According to MACE-MPA-0 (machine-learned potential), LaPdGe2Si (I4mm) has a shear modulus (VRH average) of 38.13 GPa, a Hill-averaged Young's modulus of 100.4 GPa, an elastic stiffness c11 of 134.8 GPa, an elastic stiffness c12 of 63.41 GPa, an elastic stiffness c13 of 69.60 GPa and an elastic stiffness c33 of 145.0 GPa.